Computed values

crystal, space group, method, V/N [Å^3/atom]
SrZrSe₃ (strontium zirconium selenide), Pnma, DFT-PBEsol, 25
Ca₃W₂N₆ (calcium tungsten nitride), I4/mmm, DFT-PBEsol, 13
Cr₃Mo₃Ge₂ (chromium molybdenum germanide), R32, DFT-r2SCAN, 13
KNaLi₄Ag₂I₈, Cm, DFT-r2SCAN, 38